Simulation summary

Formula; Symmetry; Functional; Result
ZrTeSeS; P2₁/m, #11; DFT-HSE06; theoretical VBM–CBM gap 0.23 eV
Na₆Be₈O₁₁; P1̄, #2; DFT-r2SCAN; "C45 -8.4 GPa; C46 12.7 GPa; C56 -8.8 GPa"
HfPdAu; I4mm; DFT-r2SCAN; "intraband plasma frequency 4.59 eV; Fermi-surface rms average of vF 6.57 ×10⁵ m/s; electrical resistivity times electron MFP 16.0 ×10⁻¹⁶ Ω m²; plasma frequency along the direction where it is lowest 4.07 eV; ωp,max 4.83 eV; ρ0λ along the best axis 14.9 ×10⁻¹⁶ Ω m²"
MnCoIrGe; F4̄3m, #216; DFT-r2SCAN; net spin moment 1.25 Bohr magnetons per atom
Ca₂Ni₃Si₂; Pmma, #51; DFT-r2SCAN; "electron occupation of the 3d subshell per nickel atom 9.0; normalized first moment of the occupied Ni 3d projected density of states about EF -2.04 eV; electron occupation of the 3p subshell per silicon atom 3.6; normalized first moment of the occupied Si 3p projected density of states about EF -3.09 eV"
ScZnAl₂; P4/mmm, #123; DFT-r2SCAN; "intraband plasma frequency 5.58 eV; Fermi-surface rms average of vF 8.27 ×10⁵ m/s; electrical resistivity times electron MFP 13.8 ×10⁻¹⁶ Ω m²; plasma frequency along the direction where it is lowest 5.47 eV; ωp,max 5.78 eV; ρ0λ along the best axis 12.6 ×10⁻¹⁶ Ω m²"
Sr2Mn2SnO8; C2/m; r2SCAN+U; "main component Vzz of the EFG tensor at Sr -11.5 ×10²¹ V/m²; strontium electric field gradient (EFG) asymmetry parameter 0.50; absolute value of the nuclear quadrupole coupling constant of strontium 85.1 MHz; max. NQR freq. (Sr) 13.9 MHz; main component Vzz of the EFG tensor at Mn -4.04 ×10²¹ V/m²; manganese electric field gradient (EFG) asymmetry parameter 0.83"
CaMgZn₂O₄; I4̄2m, #121; DFT-r2SCAN; "shear modulus G 27.1 GPa; tensile modulus 74.9 GPa; negative ratio of transverse to axial strain 0.38; mass density 4.18 g/cc; incompressibility K 87.2 GPa; universal elastic anisotropy (AU) 8.3"
Sr₂MgRh₂; Immm, #71; DFT-r2SCAN; B0 57 GPa
V₄WAl; Cmmm, #65; DFT-r2SCAN; "average atomic basin volume of vanadium from Bader analysis 12.4 Å^3; average atomic basin volume of tungsten from Bader analysis 22.2 Å^3; average atomic basin volume of aluminum from Bader analysis 12.8 Å^3"
C₄H₁₀ClNO₃; P2₁, #4; r2SCAN+rVV10; "average atomic basin volume of carbon from Bader analysis 7.1 Å^3; average atomic basin volume of hydrogen from Bader analysis 4.9 Å^3; average atomic basin volume of oxygen from Bader analysis 16.7 Å^3; average atomic basin volume of nitrogen from Bader analysis 13.0 Å^3; average atomic basin volume of chlorine from Bader analysis 36.2 Å^3"
ordered Hg₀.₅Cd₀.₅At₂; P4̄m2, #115; r2SCAN + SOC; r2SCAN band gap with spin-orbit coupling 0.30 eV
SrAg3Ni4O12; Im-3; r2SCAN+U; "magnetization 0.17 T; spin polarization at EF 100 %"
RhPt5; P4/mmm; DFT-r2SCAN; "shear modulus G 75.7 GPa; tensile modulus 207 GPa; negative ratio of transverse to axial strain 0.37; mass density 19.8 g/cc; incompressibility K 262 GPa; universal elastic anisotropy (AU) 0.28"
Y₂Ni₃RhGe₄; P4̄m2, #115; DFT-r2SCAN; "main component Vzz of the EFG tensor at Y 1.58 ×10²¹ V/m²; yttrium electric field gradient (EFG) asymmetry parameter 0.53; main component Vzz of the EFG tensor at Rh -2.94 ×10²¹ V/m²; rhodium electric field gradient (EFG) asymmetry parameter 0.00"
La₂NiHfS₅; Cmc2₁, #36; DFT-r2SCAN; formation enthalpy -1.98 eV atom⁻¹